Computed values

an O vacancy with added N near the interface of SiO2 on Si3N4 (depth in a-Si3N4 = 0.2 Å, relative to interface 1) was studied in HISS (remark: one site in one model; the same calculation in HSE06 missed its lab check), where its E_t − E_v (0/-1), a-Si3N4 equals 1.86 eV.